According to r²SCAN, In2Al3As3Sb2 (space group Imm2) (+0.5% biaxial strain in the (001) plane) has a direction-averaged hole mass mh (harmonic mean) of 0.171 m_0, a strain-induced change in total energy of 0.374 meV/atom and a mean biaxial stress (tension positive) of 0.442 GPa.

At the GGA-PBEsol level, monoclinic FeAgBr2I2 (space group #5) shows a direction-averaged hole mass mh (harmonic mean) of 0.940 m_0 and a maximum site-projected spin moment of 3.528 μ_B.

According to HSE06, triclinic BeLi2SiTe4 (space group #1) (+1.5% biaxial strain parallel to (001)) (remark: doubtful) has a direction-averaged hole mass mh (harmonic mean) of 0.609 m_0.

At the GGA-PBEsol level, 33R-SiC (-1.2% biaxial strain parallel to (10-10)) shows a direction-averaged hole mass mh (harmonic mean) of 0.598 m_0, a strain-induced change in total energy of 5.255 meV/atom and a mean biaxial stress (tension positive) of -6.825 GPa. As measured, unstrained SiC (α, hexagonal, P63mc) has a hole mass of 1 m_e.

At the WC level, hexagonal NiSrO3 (space group #186) (-0.75% biaxial strain parallel to (11-20)) (remark: doubtful) shows a direction-averaged hole mass mh (harmonic mean) of 3.637 m_0.

At the r²SCAN level, rhombohedral Mg7S5Se2 (space group #166) (-1.6% biaxial strain parallel to (0001)) shows a direction-averaged hole mass mh (harmonic mean) of 0.534 m_0, a strain-induced change in total energy of 5.318 meV/atom and a mean biaxial stress (tension positive) of -2.919 GPa.

According to mTASK, monoclinic Mg2TeO5 (space group #15) (remark: doubtful) has a direction-averaged hole mass mh (harmonic mean) of 3.200 m_0.

According to WC, MgCd3Hf4N8 (space group C2) has a direction-averaged hole mass mh (harmonic mean) of 1.453 m_0.

According to rev-vdW-DF2, InGaS3 (space group Cmc21) (-1.2% biaxial strain in the (010) plane) has a direction-averaged hole mass mh (harmonic mean) of 0.779 m_0, a strain-induced change in total energy of 2.740 meV/atom and a mean biaxial stress (tension positive) of -1.534 GPa.

At the r2SCAN+rVV10 level, cubic Kr (space group #225) (4 GPa) shows a direction-averaged hole mass mh (harmonic mean) of 1.112 m_0.

According to r²SCAN, trigonal ordered Si0.5Sn0.5 (space group #156) (biaxially strained by -2.25% in the (0001) plane, cell otherwise fixed) has a direction-averaged hole mass mh (harmonic mean) of 0.154 m_0, a strain-induced change in total energy of 14.93 meV/atom and a mean biaxial stress (tension positive) of -4.101 GPa.

According to r2SCAN+D3(BJ), triclinic C34H20F4O2 (space group #2) (4.5 GPa) (remark: doubtful) has a direction-averaged hole mass mh (harmonic mean) of 1.440 m_0.

At the r²SCAN level, monoclinic CsHTe (space group #11) shows a direction-averaged hole mass mh (harmonic mean) of 0.847 m_0.

According to vdW-DF3-opt1, ZnGa2O4 (space group Cmcm) has a direction-averaged hole mass mh (harmonic mean) of 1.389 m_0.

At the GGA-PBEsol level, orthorhombic CuLuSrS2Se (space group #63) shows a direction-averaged hole mass mh (harmonic mean) of 0.503 m_0.

According to GGA-PBEsol, monoclinic InYBi2O6 (space group #7) (+1.2% biaxial strain parallel to (001)) (remark: doubtful) has a direction-averaged hole mass mh (harmonic mean) of 1.898 m_0.